DFT results

Formula, Space group, Case, Method, Remark, Result
post-reactive complex in the gas-phase reaction of HfH2Cl2 with H2 to give HfH3Cl and HCl, -, total electron spin 0, ωB97X-D3(BJ), -, entropy at 298 K and 1 bar relative to the separated reactants -98.0 J/(mol K); total Hirshfeld charge on the first reactant's atoms 0.03 e
H-covered AlN(0001)-2×2 with N adatoms, -, "reaction B(C2H5)3(g) + H* → B(C2H5)2* + C2H6(g) (exchange with a surface group; the molecule's C atom bonds to the surface group's H atom, and the rest of the molecule stays on the surface) at a surface N adatom, simulation box cross-sectional area: 1.00 nm2", transition-state theory on r2SCAN+rVV10, not checked against measurements; a higher saddle may lie on the way, "log10 of the rate constant of crossing the barrier in s⁻¹ (from an intermediate, 1100 °C) 9.5; log10 of the rate constant of crossing the barrier in s⁻¹ (from an intermediate, 1350 °C) 10.2; log10 of the rate constant of crossing the barrier in s⁻¹ (from an intermediate, 1600 °C) 10.7"
antipolar orthorhombic (Pbca) HfO2 with In on 6.25% of the cation sites and compensating vacancies on 1.56% of the O sites, -, "clamped to the polar phase's (001) plane at -2% biaxial strain, in its own lowest orientation, one quasi-random Hf30In2O63 cell", HSE06 on r2SCAN+rVV10 geometries, not checked against measurements, calculated band gap (counting any defect levels) 5.21 eV
hydroxylated α-Al2O3(0001) surface with 15.3 bridging OH groups per nm², -, "V atom (in Cl2OV; bonded to O and 2 Cl, and to 3 O of the surface) of the adsorbed product of the step O-H* + VOCl3 → O-VOCl2* + HCl, coverage = 0.73/nm2", r2SCAN ΔSCF on r2SCAN+rVV10 geometries, "not checked against measurements; the product may have lower forms; less sure, as electrons probably drifted into a level that the hole pulls down; less sure for a transition metal in a compound", core-level V 2p3/2 binding-energy shift (relative to V bonded to O and 3 Cl in gaseous VOCl3) -3.31 eV; final-state (screening) part of the V 2p3/2 shift (relative to V bonded to O and 3 Cl in gaseous VOCl3) -1.57 eV
"Si cluster model (ten-atom cage, H-capped as for a (100) face), edge Si(OH)-H, Si-H bond cleavage by NH2O⁻ in water", -, "3 extra explicit H2O, [etchant] = 1 M, associative pathway", PBE0-D3(BJ)/SMD//B3LYP-D4, this method missed its lab check; the change with temperature is unreliable, "log10 of the Eyring rate per bond in s⁻¹ (80 °C, 1 mol/L of etchant) 4.6"
am-In2O3, -, "O atom (bonded to 4 In at 2.07 to 2.38 Å), undefected host, quenched structure no. 6", HSE06 on r2SCAN geometries, such values missed their lab check; a learned potential made the glass, quadrupole coupling C_Q of ¹⁷O 3.02 MHz
cubic Si, Fd-3m, "Pb on Si's site at the perfect screw dislocation, Burgers vector 1/2⟨110⟩, line along ⟨110⟩, core structure: glide set, reconstructed with a double period, one defect per 15.4 Å of line", r2SCAN, this method missed its lab check, "binding energy to the dislocation (positive if they attract, charge 0) 0.42 eV"
α-cristobalite SiO2(101) with 4.9 single silanols per nm², -, "N atom (in C4H13N2O3Si; bonded to 2 C and Si) of the adsorbed product of the step O-SiH(NMe2)2* + O3 → O-Si(NMe2)2(OOOH)* (earlier: SiH(NMe2)3 binds at O-H and loses NMe2 as HNMe2), coverage 0.61 per nm²", HSE06 ΔSCF on r2SCAN+rVV10 geometries, not checked against measurements; the product may have lower forms, core-level N 1s binding-energy shift (relative to N bonded to 2 C and Si in gaseous SiH(NMe2)3) 0.57 eV
hexagonal TiB2, P6/mmm, interstitial Os (Os_{i}) diffusion, r2SCAN, not checked against measurements; may not be converged with the cell's size, solution energy at the highest saddle (against bulk Os) 12.85 eV
amorphous Ga-Zn-O with Ga:Zn = 1:5, -, "Ga atom (neighbours O at 1.85, 1.86 and 1.88 Å; nearest metal Zn at 2.89 Å; 1.75 Å from the defect) with the most spin in its sphere at an O vacancy with one H 2.4 Å away (charge 0; as H on metal; the missing O was bonded to 1 Ga and 3 Zn; the metals nearest to the vacant site are Ga at 1.7 Å, Zn at 2.1 Å, Zn at 2.1 Å, Zn at 2.5 Å and Ga at 3.2 Å)", HSE06 on r2SCAN geometries, a learned potential made the glass; this form is never the stable one in HSE06, net s spin on the atom (in its PAW sphere) 0.117 electrons; net p spin on the atom (in its PAW sphere) 0.121 electrons; net d spin on the atom (in its PAW sphere) 0.007 electrons
cubic Cu, Fm-3m, "cleavage through a sheet of Pd on Cu sites in the (100) plane, palladium sheet concentration 3.92/nm², equivalent to 1 in every 4 primitive planar cells, neutral supercell, split at an interlayer distance of 1.79 Å", r2SCAN, -, traction (at a rigid opening of 2.2 Å) 4.63 GPa
"InGaZnO4 (amorphous, 6.9 surface OH per nm²)", -, "C atom (in C4H13N2OTi; bonded to 3 H and N; one of 4 alike) of the adsorbed product of the step O-Ti(NMe2)3* + H2O → O-Ti(NMe2)2(OH)* + HNMe2 (earlier: Ti(NMe2)4 binds at O-H and loses NMe2 as HNMe2), coverage = 0.86/nm2", r2SCAN ΔSCF on r2SCAN+rVV10 geometries, "its lab check passed, but had no case like this; one small patch, and a learned potential made the glass; the surface is metastable, as it has a lower form; the product may have lower forms", "core-level C 1s binding energy (from the vacuum level of the adsorbate-free surface, calibrated to one measured line) 290.48 eV"
rock-salt PbSe, Fm-3m, interstitial Mg, DD-RSH-CAM, -, "distance from the Mg atom to its nearest neighbour, Se (charge +2) 2.57 Å"
"fluorinated monoclinic ZrO2(-111), with 18.0 F per nm²", -, "reaction Zr* + 4 F* + 3 H2(g) → Zr vacancy + ZrH3F(g) + 3 HF(g) at a top Zr atom (originally bonded to 6 F; already out on the surface, 6.4 Å from its lattice site), in a rebuilt form of the surface, 1.33 nm² cell", rev-vdW-DF2//r2SCAN+rVV10, "r2SCAN+rVV10 missed its lab check on which materials etch; the surface has many rebuilt forms, and lower ones may exist; the surface is metastable, as it has a lower form", overall reaction energy per atom removed 9.01 eV
cubic Y2O3, Ia-3, "Al on Y's site next to Si on Y's site, charge +1, C1 symmetry, atom: the defect's Al, with 5 O as neighbours", r2SCAN, -, "on-site force constant (stiffest axis, with all other atoms held) 19.9 eV/Å²; on-site force constant (middle axis, with all other atoms held) 16.7 eV/Å²; on-site force constant (softest axis, with all other atoms held) 9.10 eV/Å²"
β-ZrF4(100) with one ZrF4 adunit, -, "reaction Zr(THF)* + THF(g) → Zr(THF)2* at the added Zr atom (originally bonded to 6 F), periodic surface cell, 1.54 nm² in area", RPBE//r2SCAN+rVV10, not checked against measurements; a state may be metastable, reaction energy of the ligand's uptake 0.19 eV
alpha-quartz GeO2, P3121, "Y on Ge's site next to interstitial H, charge 0, C1 symmetry, local vibrational mode: the 3rd highest of 4, mostly of atoms other than the defect's H, in a phonon gap", PBEsol at r2SCAN's lattice, "its lab check passed, but had no case like this", "harmonic wavenumber (72-site cell, one k-point) 674 cm-1"
a free-standing (101) film of 6 cation layers cut from tetragonal (P42/nmc) Hf0.5Zr0.5O2, -, "indexed on a 3.6 × 3.6 × 5.2 Å cell, Hf and Zr in alternate planes, with 2 H2O taken up on each face, doped with 2 La for Hf and 1 O vacancy per 45 Å² cell, dopants in the second cation layer at the face with the higher vacuum level before doping", r2SCAN+rVV10, not checked against measurements; sensitive to the arrangement of H, change on doping in the vacuum-level step (face with the higher vacuum level before doping minus face with the lower vacuum level before doping) 0.61 eV
orthorhombic RhSi, Pnma, Be incorporated on the Rh sublattice, optB86b-vdW on r2SCAN geometries, not checked against measurements, solution energy (against bulk Be and bulk Rh) 2.09 eV
the reaction AlI3* → AlI2* + I* on Al-terminated θ-CuAl2(001) precovered with 2.2 dmap per nm², -, "1.83 nm² cell, dmap: 1-dimethylamino-2-propoxide", optB88-vdW//rev-vdW-DF2, the same calculation in rev-vdW-DF2 missed its lab check on clean surfaces' barriers; the surface itself rearranges; any barrier to entering the layer is left out, energy of the transition state relative to the gas-phase reactant -2.12 eV
4H-SiC, P63mc, "complex formed by Ga incorporated on the Si sublattice and a Si-site vacancy, on a hexagonal Si lattice site and a quasi-cubic Si lattice site, respectively, total spin moment 3 μB in the -2 charge state and 2 μB in the -3 charge state", HSE06, the spin is unsure; the pair isn't bound at some charges; such values missed their lab check, "relaxation energy (charge -2, from the geometry of charge -3) 0.33 eV; Huang Rhys factor (charge -2, from the geometry of charge -3) 4.6; effective phonon energy (charge -2, along the -2/-3 configuration coordinate) 63 meV; relaxation energy (charge -3, from the geometry of charge -2) 0.32 eV; Huang Rhys factor (charge -3, from the geometry of charge -2) 4.2; effective phonon energy (charge -3, along the -2/-3 configuration coordinate) 67 meV"
SiH3SiHSiH3 adsorbed on Si-terminated PtSi(011) (axes b < a < c) precovered with 3.8 CH3 per nm², -, slab area 1.58 × 10⁻¹⁴ cm² per cell, rev-vdW-DF2, -, net Bader charge on the adsorbate 0.01 e; work function change on adsorption 0.08 eV; highest harmonic wavenumber of the adsorbate 2176 cm-1
inward diffusion of C at the Si/Ti-terminated Ti5Si3(0001) surface, -, "2.1 C atoms/nm², from its most stable site up to 2.15 Å deep to that 2.15 to 4.3 Å deep", r2SCAN+rVV10 + harmonic transition-state theory on rescaled rev-vdW-DF2 geometries and vibrations, not checked against measurements; the slab may have a lower magnetic state, log10 of the rate constant in s⁻¹ (200 °C) -27.6; log10 of the rate constant in s⁻¹ (300 °C) -20.5; log10 of the rate constant in s⁻¹ (400 °C) -15.5
6-coordinate surface site on α-AlF3(01-12), -, "ligand transfer F* + HCOOH → HCOO* + HF, which hands HCOO to a top Al atom (originally bonded to 6 F), periodic surface cell, 1.92 nm² in area", HSE06-D3(BJ)//r2SCAN+rVV10, not checked against measurements, adsorption energy before reaction (negative if bound) -2.02 eV; reaction energy (from the separated reactants to the separated products) -1.06 eV
SiHI2 on the Si-terminated (112) surface of tetragonal WSi2 bearing 9.6 CO species per nm², -, slab area 1.24 × 10⁻¹⁴ cm² per cell, rev-vdW-DF2, the surface itself rearranges; the layer rearranges into a lower form than its reference; an adsorbed state may be short-lived; the layer has a lower arrangement that the search missed; the search may have missed a lower arrangement of the layer; may include a further rebuilding of the surface; the layer is metastable, shortest bond from adsorbate Si to surface Si 2.40 Å; longest I-Si bond length within the adsorbate 2.51 Å; Si-H bond length within the adsorbate 1.49 Å
perovskite-type SrTiO3/SrSnO3 superlattice with (110) interfaces, -, "alternating slabs 1 and 1 cation planes thick, cell and ions relaxed without stress, sp. gr. P21, pseudocubic axes ordered a ≤ b", LDA, not checked against measurements, lattice constant a 3.926 Å; lattice constant b 3.929 Å; lattice constant c 3.954 Å; volume per formula unit 60.99 Å³; mean bond angle at the anions that join octahedra 161.7 degrees; largest deviation of a cell angle from 90° 0.2 degrees
aqueous Si-Cl bond hydrolysis in the halogen-etched Si model cluster Si(SiH3)3-Cl, -, "1 extra explicit H2O, pure water, direct path, no adduct", PBE0-D3(BJ)/SMD//B3LYP-D4, "this method missed its lab check; no saddle was found, so a constrained structure stands in for it", "Gibbs energy of the transition state relative to the separated reactants (Si-O forms, Si-Cl breaks and H transfer, 25 °C) 88.4 kJ/mol"
"hydrogen-covered (100) face of Si0.5Ge0.5 (2×1 phase, one H bound to each dimer atom)", -, "band of the bend of GeH bonded to three Si (2 modes per cell) at the reacting site before the step Si-H* + Hf(NEtMe)4 → Si-Hf(NEtMe)3* + HNEtMe, computational cell 1.2 nm² in area", rev-vdW-DF2, not checked against measurements; one random arrangement of the alloy, "infrared intensity (per cell, field normal to the surface) 0.3 km/mol"
orthorhombic Si2CN4, Aea2, "Ni incorporated on the Si sublattice, each chemical potential set to the energy per atom of the pure element", rev-vdW-DF2 with HSE06 band edges, not checked against measurements, formation energy with Fermi level in mid gap 5.17 eV; most stable charge with Fermi level in mid gap -1 e
gas-phase ion-pair formation e⁻ + Cr(CO)4(NCMe) → Cr(CO)3(NCMe)⁻ + CO⁺ + e⁻, -, NCMe: acetonitrile, PBE0-D3(BJ)//ωB97X-D3(BJ), not checked against measurements, thermochemical threshold energy at 0 K 13.66 eV
H-covered Ge(001)-2×1, -, "reaction SnCl2(g) + H* → SnHCl2* (insertion in a surface bond) at a surface Sn atom next to Ge, 2.56 nm² cell", rev-vdW-DF2//r2SCAN+rVV10, not checked against measurements, adsorption energy before reaction (negative if bound) -0.72 eV; reaction energy (from the separated reactants to the product) -0.60 eV
amorphous Al2O3 on an amorphous InGaZnO4 substrate, -, Zn atom (bonded to 3 O at 1.90 to 1.92 Å; 2.7 Å from the defect's centre; 1.7 Å into the amorphous InGaZnO4 from the interface) at an O vacancy with added S (charge +6; 2.3 Å into the amorphous InGaZnO4 from the interface) in a stack, PBEsol ΔSCF on HSE06 geometries, atoms' shifts narrowly missed their lab check; one small model of the interface; includes a wider rearrangement of the stack; an unsure alignment; atoms move off their sites; the passivant doesn't stay bonded at the defect, core-level Zn 2p binding-energy shift (relative to the same atom without the defect) 1.23 eV; initial-state part of the Zn 2p shift (relative to the same atom without the defect) 1.38 eV; final-state (screening) part of the Zn 2p shift (relative to the same atom without the defect) -0.15 eV